Computed values

| Compound | Symmetry | Theory | Remark | Result |
|---|---|---|---|---|
| rhombohedral ordered Mg₀.₅Zn₀.₅PtO₃ | No. 146 | MACE-MPA-0 (machine-learned potential) | - | G_VRH 64.95 GPa; aggregate Young's modulus Y (VRH) 174.1 GPa; maximum phonon frequency at Γ (simulation cell) 599.2 cm^-1; ΔE_mix vs. R3c MgPtO₃ and R3c ZnPtO₃ 5.397 meV per atom; Hill-averaged Poisson ratio 0.340; aggregate compressional wave velocity V_P 5.538 km/s |
| tetragonal SrMgSb | No. 139 | DFT (PBEsol) | - | G_VRH 28.15 GPa; aggregate Young's modulus Y (VRH) 68.77 GPa; C11 76.07 GPa; C12 37.73 GPa; C13 14.55 GPa; C33 85.59 GPa |
| tetragonal Sc₂AuO₂ | No. 139 | MACE-MPA-0 (machine-learned potential) | doubtful: it relaxed to a cell whose proportions differ from the given one's by over 8% | G_VRH 34.36 GPa; aggregate Young's modulus Y (VRH) 89.48 GPa; C11 131.7 GPa; C12 66.60 GPa; C13 48.86 GPa; C33 98.76 GPa |
| tetragonal BaAuGaSn₂ | No. 107 | PET-OMat-S (machine-learned potential) | - | G_VRH 20.00 GPa; aggregate Young's modulus Y (VRH) 52.85 GPa; C11 64.48 GPa; C12 39.96 GPa; C13 41.17 GPa; C33 70.88 GPa |
| trigonal ordered Ba₀.₅Ca₀.₅CuSi | No. 164 | MACE-MPA-0 (machine-learned potential) | - | G_VRH 26.48 GPa; aggregate Young's modulus Y (VRH) 67.12 GPa; C11 92.30 GPa; C12 36.73 GPa; C13 30.73 GPa; C33 62.06 GPa |
| W3Mo3Pt2 | P-4m2 | PET-OMat-S (machine-learned potential) | - | G_VRH 94.43 GPa; aggregate Young's modulus Y (VRH) 252.8 GPa; C11 318.0 GPa; C12 231.8 GPa; C13 232.0 GPa; C33 319.5 GPa |
| Fe2CoGe | F-43m | PET-OMat-S (machine-learned potential) | - | G_VRH 84.33 GPa; aggregate Young's modulus Y (VRH) 221.8 GPa; C11 264.2 GPa; C12 167.0 GPa; C44 121.9 GPa; Hill-averaged Poisson ratio 0.315 |
| orthorhombic Zr₅Sn | No. 65 | PET-OMat-S (machine-learned potential) | - | G_VRH 26.11 GPa; aggregate Young's modulus Y (VRH) 71.55 GPa; Hill-averaged Poisson ratio 0.370; aggregate compressional wave velocity V_P 4.255 km/s; transverse acoustic velocity v_T in polycrystalline form 1.931 km/s; θ_D from elastic constants 228.8 K |